Simulation summary

| Compound | Symmetry | Theory | Result | observed |
|---|---|---|---|---|
| nitryl hexafluorobromate | Cm | PBE+D3 | density 2.49 g/cm³ | - |
| RhScP | Pnma | r²SCAN+rVV10 | density 6.61 g/cm³; energy above competing phases -75 meV/atom; cohesive energy 5.94 eV/atom; states at Fermi level 0.63 per eV per atom | - |
| kesterite-type CZTSe | - | r²SCAN | density 5.63 g/cm³; energy above competing phases 6 meV/atom; cohesive energy 3.30 eV/atom | density 5.68 g/cm³ (tetragonal, experimental) |
| YTe5 | Cmcm | r²SCAN+rVV10 | density 6.38 g/cm³; energy above competing phases 56 meV/atom; cohesive energy 3.48 eV/atom; states at Fermi level 0.39 per eV per atom | - |
| BiAg6O8 | Fm-3m | r²SCAN | density 6.45 g/cm³; energy above competing phases 25 meV/atom; cohesive energy 3.13 eV/atom; states at Fermi level 0.58 per eV per atom | - |
| bromargyrite (silver bromide) | - | r²SCAN | density 6.45 g/cm³; energy above competing phases -54 meV/atom | density 6.476 g/cm³ (rock salt, single crystal, 300 K, X-ray) |
| AlPmSi | I41md | r²SCAN | density 5.20 g/cm³; energy above competing phases -90 meV/atom; states at Fermi level 0.06 per eV per atom | - |
| BiMg2I | R-3m | r²SCAN+rVV10 | density 5.16 g/cm³; energy above competing phases 49 meV/atom; cohesive energy 2.51 eV/atom | - |